the aqueous equilibrium [LaF(H2O)8]²⁺ ⇌ [LaF(OH)(H2O)6]⁺ + H2O + H⁺ / PBE0-D3(BJ)/SMD//B3LYP-D4 with 12 explicit outer waters (remark: the same calculation in ωB97M-V/SMD missed its lab check; the method's mean absolute error on like measurements is 2.2 log units) / acidity constant pK_a at 25 °C: 7.3
the aqueous equilibrium [CeF4(H2O)4]⁻ ⇌ [CeF4(OH)(H2O)]²⁻ + 2 H2O + H⁺ / ωB97M-V/SMD//B3LYP-D4 with 12 explicit outer waters (remark: this method missed its lab check; the method's mean absolute error on like measurements is 1.6 log units) / acidity constant pK_a at 25 °C: 13.0 / standard free energy of reaction (ΔG°_r, 25 °C): 74.2 kJ/mol
dissociation of C3H6NO2S⁻ into H⁺ and C3H5NO2S²⁻ in water, ligand, in any protonation state: L-cysteinate / ωB97M-V/SMD//B3LYP-D4 with 12 explicit outer waters (remark: the method's mean absolute error on like measurements is 1.1 log units) / acidity constant pK_a at 25 °C: 10.4 / standard free energy of reaction (ΔG°_r, 25 °C): 59.5 kJ/mol
reaction [Mn(NH3)(H2O)6]²⁺ ⇌ [Mn(NH3)(OH)(H2O)4]⁺ + H2O + H⁺ in aqueous solution / r²SCAN-D4/SMD//B3LYP-D4 with no outer waters and a literature proton hydration energy (remark: the same calculation in ωB97M-V/SMD missed its lab check; the method's mean absolute error on like measurements is 4.0 log units) / acidity constant pK_a at 25 °C: 6.5
reaction [Sn(HO2)(OH)3(H2O)2](aq) ⇌ [Sn(HO2)(OH)4(H2O)]⁻(aq) + H⁺(aq), ligand, in any protonation state: peroxide / DLPNO-CCSD(T)/CBS//B3LYP-D4 plus ωB97M-V/SMD solvation with no outer waters and a literature proton hydration energy (remark: the same calculation in ωB97M-V/SMD missed its lab check; the method's mean absolute error on like measurements is 4.4 log units) / acidity constant pK_a at 25 °C: 4.6
dissociation of aqueous [Ga(OH)(H2O)5]²⁺ into [Ga(OH)2(H2O)4]⁺ and H⁺ / ωB97M-V/SMD//B3LYP-D4 with 12 explicit outer waters (remark: this method missed its lab check; the method's mean absolute error on like measurements is 1.6 log units; a structure keeps a stray imaginary mode) / acidity constant pK_a at 25 °C: 4.0 / standard free energy of reaction (ΔG°_r, 25 °C): 22.9 kJ/mol
loss of H⁺ and 2 H2O from [Cu(NO3)(H2O)3] to form [Cu(NO3)(OH)]⁻ in water, ligand, in any protonation state: nitrate / r²SCAN-D4/SMD//B3LYP-D4 with no outer waters and a literature proton hydration energy (remark: the same calculation in ωB97M-V/SMD missed its lab check; the method's mean absolute error on like measurements is 4.0 log units) / acidity constant pK_a at 25 °C: 5.3
the aqueous equilibrium [Ce(OH)3(H2O)4]⁺ ⇌ [Ce(OH)4(H2O)2] + H2O + H⁺ / ωB97M-V/SMD//B3LYP-D4 with no outer waters and a literature proton hydration energy (remark: this method missed its lab check; the method's mean absolute error on like measurements is 4.1 log units) / acidity constant pK_a at 25 °C: 5.2 / standard free energy of reaction (ΔG°_r, 25 °C): 29.4 kJ/mol
ionic dissociation of CH2N4 in liquid H2O yielding CHN4⁻ + H⁺, ligand, in any protonation state: tetrazolate / ωB97M-V/SMD//B3LYP-D4 with no outer waters and a literature proton hydration energy (remark: this method missed its lab check; the method's mean absolute error on like measurements is 3.0 log units) / acidity constant pK_a at 25 °C: 5.9 / standard free energy of reaction (ΔG°_r, 25 °C): 33.7 kJ/mol
the aqueous equilibrium [NbOF2(OH)2(H2O)]⁻ ⇌ [NbOF2(OH)3]²⁻ + H⁺ / r²SCAN-D4/SMD//B3LYP-D4 with no outer waters and a literature proton hydration energy (remark: the same calculation in ωB97M-V/SMD missed its lab check; the method's mean absolute error on like measurements is 4.0 log units) / acidity constant pK_a at 25 °C: 12.4
reaction [CdF2(H2O)4](aq) ⇌ [CdF2(OH)(H2O)3]⁻(aq) + H⁺(aq) / r²SCAN-D4/SMD//B3LYP-D4 with 12 explicit outer waters (remark: the same calculation in ωB97M-V/SMD missed its lab check; the method's mean absolute error on like measurements is 2.6 log units) / acidity constant pK_a at 25 °C: 4.7
dissociation of aqueous [Co(HO2)(H2O)5]²⁺ into [Co(O2)(H2O)5]⁺ and H⁺, ligand, in any protonation state: peroxide / LC-ωPBE-D3(BJ)/SMD//B3LYP-D4 with no outer waters and a literature proton hydration energy (remark: the same calculation in ωB97M-V/SMD missed its lab check; the method's mean absolute error on like measurements is 4.1 log units; a ligand is largely a radical, so the oxidation state is only formal) / acidity constant pK_a at 25 °C: -2.0
reaction [MoO2(H2PO4)(OH)(H2O)2](aq) ⇌ [MoO2(HPO4)(OH)(H2O)2]⁻(aq) + H⁺(aq), ligand, in any protonation state: phosphate / PBE0-D3(BJ)/SMD//B3LYP-D4 with 12 explicit outer waters (remark: the same calculation in ωB97M-V/SMD missed its lab check; the method's mean absolute error on like measurements is 2.2 log units) / acidity constant pK_a at 25 °C: -0.6
dissociation of [ZrCl(OH)(H2O)6]²⁺ into [ZrCl(OH)2(H2O)3]⁺, H⁺ and 2 H2O in water / ωB97M-V/C-PCM//B3LYP-D4 with no outer waters and a literature proton hydration energy (remark: the same calculation in ωB97M-V/SMD missed its lab check) / acidity constant pK_a at 25 °C: -9.7
the aqueous equilibrium [ReO3(OH)(H2O)] ⇌ [ReO4]⁻ + H2O + H⁺ / PBE0-D3(BJ)/SMD//B3LYP-D4 with no outer waters and a literature proton hydration energy (remark: the same calculation in ωB97M-V/SMD missed its lab check; the method's mean absolute error on like measurements is 4.1 log units) / acidity constant pK_a at 25 °C: -9.7
the aqueous equilibrium [WO2(C2H3O2)(OH)2(H2O)]⁻ ⇌ [WO2(C2H3O2)(OH)3]²⁻ + H⁺, ligand, in any protonation state: acetate / ωB97M-V/C-PCM//B3LYP-D4 with no outer waters and a literature proton hydration energy (remark: the same calculation in ωB97M-V/SMD missed its lab check) / acidity constant pK_a at 25 °C: 13.2
reaction [Ge(C6H4O2)(OH)3]⁻ + H2O ⇌ [Ge(C6H4O2)(OH)4]²⁻ + H⁺ in aqueous solution, ligand, in any protonation state: catecholate / ωB97M-V/SMD//B3LYP-D4 with 12 explicit outer waters plus a DLPNO-CCSD(T) correction found without them (remark: the same calculation in ωB97M-V/SMD missed its lab check; the method's mean absolute error on like measurements is 1.9 log units) / acidity constant pK_a at 25 °C: 10.2
the aqueous equilibrium [Pb(OH)2(H2O)2] ⇌ [Pb(OH)3]⁻ + H2O + H⁺ / PBE0-D3(BJ)/SMD//B3LYP-D4 with no outer waters and a literature proton hydration energy (remark: the same calculation in ωB97M-V/SMD missed its lab check; the method's mean absolute error on like measurements is 4.1 log units) / acidity constant pK_a at 25 °C: 13.6
deprotonation of aqueous [Ga(NH3)(H2O)5]³⁺ to give [Ga(NH3)(OH)(H2O)4]²⁺ and H⁺ / ωB97M-V/SMD//B3LYP-D4 with 12 explicit outer waters plus a DLPNO-CCSD(T) correction found without them (remark: the same calculation in ωB97M-V/SMD missed its lab check; the method's mean absolute error on like measurements is 1.9 log units) / acidity constant pK_a at 25 °C: 2.1
H⁺ release from aqueous [Zr(OH)3(H2O)3]⁺ to form dissolved [Zr(OH)4(H2O)2] / LC-ωPBE-D3(BJ)/SMD//B3LYP-D4 with no outer waters and a literature proton hydration energy (remark: the same calculation in ωB97M-V/SMD missed its lab check; the method's mean absolute error on like measurements is 4.1 log units) / acidity constant pK_a at 25 °C: 6.1
aqueous equilibrium [Ce(NH3)(H2O)8]⁴⁺ ⇌ [Ce(NH3)(OH)(H2O)7]³⁺ + H⁺ / ωB97M-V/SMD//B3LYP-D4 with no outer waters and a literature proton hydration energy (remark: this method missed its lab check; the method's mean absolute error on like measurements is 4.1 log units) / acidity constant pK_a at 25 °C: -9.1 / standard free energy of reaction (ΔG°_r, 25 °C): -52.2 kJ/mol
ionic dissociation of HNO2 in liquid H2O yielding NO2⁻ + H⁺, ligand, in any protonation state: nitrite / ωB97M-V/SMD//B3LYP-D4 with no outer waters and a literature proton hydration energy (remark: this method missed its lab check; the method's mean absolute error on like measurements is 3.0 log units) / acidity constant pK_a at 25 °C: 1.7 / standard free energy of reaction (ΔG°_r, 25 °C): 9.7 kJ/mol
the aqueous equilibrium C3H8NO2⁺ ⇌ C3H7NO2 + H⁺, ligand, in any protonation state: β-alaninate / PBE0-D3(BJ)/SMD//B3LYP-D4 with 12 explicit outer waters (remark: the method's mean absolute error on like measurements is 1.6 log units) / acidity constant pK_a at 25 °C: 1.0
aqueous equilibrium [Pb(NH3)2(H2O)2]²⁺ + H2O ⇌ [Pb(NH3)2(OH)(H2O)2]⁺ + H⁺ / PBE0-D3(BJ)/SMD//B3LYP-D4 with 12 explicit outer waters (remark: the same calculation in ωB97M-V/SMD missed its lab check; the method's mean absolute error on like measurements is 2.2 log units) / acidity constant pK_a at 25 °C: 4.7
the aqueous equilibrium [Ni(NH3)(H2O)5]²⁺ ⇌ [Ni(NH3)(OH)(H2O)4]⁺ + H⁺ / ωB97M-V/C-PCM//B3LYP-D4 with no outer waters and a literature proton hydration energy (remark: the same calculation in ωB97M-V/SMD missed its lab check) / acidity constant pK_a at 25 °C: 10.5
aqueous equilibrium [Zr(H2O)8]⁴⁺ ⇌ [Zr(OH)(H2O)6]³⁺ + H2O + H⁺ / ωB97M-V/SMD//B3LYP-D4 with 12 explicit outer waters (remark: this method missed its lab check; the method's mean absolute error on like measurements is 1.6 log units; a structure keeps a stray imaginary mode) / acidity constant pK_a at 25 °C: -1.0 / standard free energy of reaction (ΔG°_r, 25 °C): -6.0 kJ/mol
formation of neutral [ZnF(OH)(H2O)3] plus H2O and H⁺ from the [ZnF(H2O)5]⁺ cation in water / ωB97M-V/SMD//B3LYP-D4 with 12 explicit outer waters plus a DLPNO-CCSD(T) correction found without them (remark: the same calculation in ωB97M-V/SMD missed its lab check; the method's mean absolute error on like measurements is 1.9 log units) / acidity constant pK_a at 25 °C: 8.4
the aqueous equilibrium [Fe(NH2OH)(H2O)5]³⁺ ⇌ [Fe(NH2O)(H2O)5]²⁺ + H⁺, ligand, in any protonation state: hydroxylamine / PBE0-D3(BJ)/SMD//B3LYP-D4 with no outer waters and a literature proton hydration energy (remark: the same calculation in ωB97M-V/SMD missed its lab check; the method's mean absolute error on like measurements is 4.1 log units; a ligand is largely a radical, so the oxidation state is only formal) / acidity constant pK_a at 25 °C: -8.1
reaction [GeF(OH)3(H2O)](aq) ⇌ [GeF(OH)4]⁻(aq) + H⁺(aq) / ωB97M-V/SMD//B3LYP-D4 with 12 explicit outer waters plus a DLPNO-CCSD(T) correction found without them (remark: the same calculation in ωB97M-V/SMD missed its lab check; the method's mean absolute error on like measurements is 1.9 log units) / acidity constant pK_a at 25 °C: 6.5
the aqueous equilibrium [In(C4H4O6)(H2O)4]⁺ ⇌ [In(C4H4O6)(OH)(H2O)2] + H2O + H⁺, ligand, in any protonation state: L-tartrate / ωB97M-V/SMD//B3LYP-D4 with no outer waters and a literature proton hydration energy (remark: this method missed its lab check; the method's mean absolute error on like measurements is 4.1 log units) / acidity constant pK_a at 25 °C: -0.9 / standard free energy of reaction (ΔG°_r, 25 °C): -5.1 kJ/mol
dissociation of aqueous [Sn(C2H3N3)(H2O)3]²⁺ into [Sn(C2H3N3)(OH)(H2O)2]⁺ and H⁺, ligand, in any protonation state: 1,2,4-triazole / ωB97M-V/C-PCM//B3LYP-D4 with no outer waters and a literature proton hydration energy (remark: the same calculation in ωB97M-V/SMD missed its lab check) / acidity constant pK_a at 25 °C: -6.8
H⁺ release from aqueous [Al(C2O4)(H2O)4]⁺ to form dissolved [Al(C2O4)(OH)(H2O)3], ligand, in any protonation state: oxalate / ωB97M-V/C-PCM//B3LYP-D4 with no outer waters and a literature proton hydration energy (remark: the same calculation in ωB97M-V/SMD missed its lab check) / acidity constant pK_a at 25 °C: -4.8